DFT results

| formula | system | functional | remark | adiabatic ionization energy [eV] |
|---|---|---|---|---|
| gaseous AlBr2(SMe2) | name: dibromo(dimethyl sulfide)aluminium | ωB97M-V//ωB97X-D3(BJ) | not checked against measurements | 5.87 |